Simulation summary

When an O atom (neighbours Ga at 1.89 Å (which has 5 O), Zn at 1.99 Å (4 O), Zn at 2.06 Å (4 O), Ga at 2.10 Å (5 O); 2.58 Å from the defect) at an O vacancy holding two H (charge +1; as two H on metals; the missing O was bonded to 2 In, 1 Ga and 1 Zn; nearest metals Ga at 2.1 Å, In at 2.2 Å, Zn at 2.3 Å, In at 2.5 Å and Zn at 3.2 Å) in amorphous-phase InGaZnO4 is calculated with HSE06 on r2SCAN geometries (remark: a learned potential made the glass; the structure isn't a minimum in HSE06; this form is never the stable one in HSE06), the net s spin on the atom (in its PAW sphere) is 0.003 electrons and the net p spin on the atom (in its PAW sphere) is 0.074 electrons.